## TlLu7Ge4O20 (P1)
an optimally tuned hybrid with spin-orbit coupling results
calculated band gap E<sub>g</sub>: 4.69 eV

## Rb<sub>4</sub>Y<sub>2</sub>CdHfO<sub>8</sub> (P312)
hybrid DFT (HSE06) results
calculated band gap E<sub>g</sub>: 4.70 eV

## ThMo2O8 (P4/nnc)
hybrid DFT (HSE06) results
calculated band gap E<sub>g</sub>: 5.24 eV

## KYZnTe3 (Cmcm)
DD-r2SCANH with spin-orbit coupling results
calculated band gap E<sub>g</sub>: 2.27 eV

## double perovskite Ba<sub>2</sub>LuNbO<sub>6</sub>
hybrid DFT (HSE06) results
calculated band gap E<sub>g</sub>: 4.59 eV

## CrTiO<sub>3</sub> (P-1)
r2SCAN+U results
calculated band gap E<sub>g</sub>: 1.15 eV

## SmCuO2 (R-3m)
DD-r2SCANH results
remark: 4f levels left out
calculated band gap E<sub>g</sub>: 4.40 eV

## W6MoSi14N28 (R3)
r2SCAN+rVV10 results
calculated band gap E<sub>g</sub>: 2.06 eV